Computed values

Calculations on the point defect Pd_Ti (6-fold site) in TiO (space group P-62m) (1 of 18 replaced) with r²SCAN yield a substitution energy E_sub of 5.6 eV.

With HSE06, we obtain for Al substituting for Mg in Mg2Sc2Ir4B (space group I4/mmm) (1 in 8) a substitution energy E_sub of -0.9 eV.

With PET-OMat-S (machine-learned potential), we obtain for Pt substituting for Sn in Cu3Sn (space group P63/mmc) (1 in 6) a substitution energy E_sub of -0.3 eV.

With PBEsol, we obtain for the point defect Sn_Ta (next to 12 Co and 4 Ta) in TiTa3Co8 (space group P-4m2) (1 of 6 replaced) a substitution energy E_sub of 0.7 eV.

Calculations on the point defect As_Te (6-fold site) in AgTeO3 (space group P2_1/m) (1 of 8 replaced) with r2SCAN+D3(BJ)-ATM (remark: doubtful: it includes the strain energy of another functional's geometry) yield a substitution energy E_sub of 0.0 eV.

With HSE06, we obtain for the point defect P_Sb (site 3 of 4) in ordered Ga0.2Al0.8As0.2Sb0.8 (space group R3m) (1 of 28 replaced) a substitution energy E_sub of -0.7 eV.

With r²SCAN, we obtain for the point defect Bi_Zr in Zr3O (space group R-3c) (1 of 24 replaced) a substitution energy E_sub of 1.2 eV.

Calculations on the point defect Pd_Au in BaMg2Au (space group R3m) (1 of 8 replaced) with r2SCAN+D3(BJ)-ATM yield a substitution energy E_sub of 0.2 eV.

With PBEsol, we obtain for the point defect Sc_Nb (3-fold site) in Nb3GaC2 (space group P6_3/mmc) (1 of 24 replaced) a substitution energy E_sub of -0.3 eV.

Calculations on the point defect S_O in Ca4OCl6 (space group P6_3mc) (1 of 4 replaced) with LDA (remark: doubtful: it includes the strain energy of another functional's geometry) yield a substitution energy E_sub of 4.0 eV.

Calculations on the point defect Sb_Nb (8-fold site) in Nb5Si3 (space group P6_3/mcm) (1 of 20 replaced) with PET-OMat-S (machine-learned potential) yield a substitution energy E_sub of 3.0 eV.

Calculations on Zr substituting for Nb (site 1 of 2) in NbS3-I (space group P-1) (1 in 8) with N12 (remark: doubtful: it includes the strain energy of another functional's geometry) yield a substitution energy E_sub of -1.2 eV.

Calculations on the point defect Si_Al (4-fold site) in RuPtAl4 (space group R-3m) (1 of 16 replaced) with PET-OMat-S (machine-learned potential) yield a substitution energy E_sub of 0.3 eV.

Calculations on the point defect Bi_Te (site 2 of 3) in Zn3SeTe2 (space group Pmm2) (1 of 8 replaced) with SCAN+rVV10 (remark: doubtful: it includes the strain energy of another functional's geometry) yield a substitution energy E_sub of 1.9 eV.

Calculations on the point defect Cd_In in Mg6LaIn2 (space group P4/mmm) (1 of 8 replaced) with rMS-RPBEl (remark: doubtful: it includes the strain energy of another functional's geometry) yield a substitution energy E_sub of 0.2 eV.

Calculations on the point defect Zr_Al in tetragonal Pt3Al (space group P4/mbm) (1 of 8 replaced) with MACE-MPA-0 (machine-learned potential) yield a substitution energy E_sub of -1.2 eV.

Calculations on the point defect P_N (5-fold site) in Li4Sr3Ge2N6 (space group C2/m) (1 of 18 replaced) with r2SCAN+D3(BJ)-ATM yield a substitution energy E_sub of 0.5 eV.

Calculations on K on the Rb site in RbBeCl3 (space group C2/m, No. 12) (substitution level 1/6) with r2SCAN+D4 yield a substitution energy E_sub of 0.1 eV.

Calculations on the point defect Br_I in CsMgI3 (space group P6_3/mmc) (1 of 18 replaced) with PET-OMat-S (machine-learned potential) yield a substitution energy E_sub of -0.6 eV.

With HSE06, we obtain for the point defect As_Te (next to 2 Ba and 2 La) in BaLa2Te4 (space group Cmcm) (1 of 16 replaced) a substitution energy E_sub of 2.1 eV.

With SevenNet-l3i5 (machine-learned potential), we obtain for Fe substituting for Co in CoPd5 (space group R32) (1 in 4) a substitution energy E_sub of -0.3 eV.

With PET-OMat-S (machine-learned potential), we obtain for the point defect Cd_Sn in L12 Pt3Sn (space group Pm-3m) (1 of 8 replaced) a substitution energy E_sub of 0.4 eV.

With PBEsol, we obtain for the point defect P_N (site 2 of 7) in YSc5AlN7 (space group Cm) (1 of 14 replaced) (remark: doubtful: it relaxed to a cell whose proportions differ from the given one's by over 8%) a substitution energy E_sub of 2.3 eV.

With PET-OMat-S (machine-learned potential), we obtain for As substituting for Si (site 4 of 4) in CoPd3Si4 (space group Pm) (1 in 16) a substitution energy E_sub of 0.6 eV.